Compound	Space group	Case	Theory	Result
monoclinic HfO2	P21/c	Si on Hf's site next to interstitial H, charge +1, C1 symmetry	HSE06 at r²SCAN's lattice	bond length H-O (at the defect) 0.982 Å; distance H···O (to the nearest acceptor that the defect's H faces) 1.732 Å; mean distance from Si to 3 O neighbours (for the defect's Si) 1.635 Å
InGaZnO4	P2/m	vacancy of Ga next to interstitial H, Ga and Zn ordered in rows, charge -2, Cs symmetry	PBEsol at r²SCAN's lattice	bond length H-O (at the defect) 1.003 Å; distance H···O (to the nearest acceptor that the defect's H faces) 1.981 Å